Computed values

Gd3ZnO (#221), 155Gd Mössbauer spectrum; DFT (r2SCAN); gadolinium isomer shift δ_IS (rel. to source in SmPd3 matrix): 0.34 mm/s; gadolinium nuclear quadrupole coupling e²Qq: -5.05 mm/s; electric field gradient V_zz at Gd: -11.5 ×10²¹ V/m²
Cu7Ag (#65); DFT (r2SCAN); mean Cu Bader volume: 11.7 Å3; mean Ag Bader volume: 15.4 Å3
LaRh2Si2 (I4/mmm); DFT (r2SCAN); C_abs/V of a small sphere in water (400–700 nm): 17 μm²/μm³; C_abs/V of a small sphere in water (700–1350 nm): 7.0 μm²/μm³
Sr3Ge4 (#71); DFT (r2SCAN); Sr 4d partial density of states at the Fermi level per eV per Sr atom: 0.36; Ge 4s partial density of states at the Fermi level per eV per Ge atom: 0.062; Ge 4p partial density of states at the Fermi level per eV per Ge atom: 0.33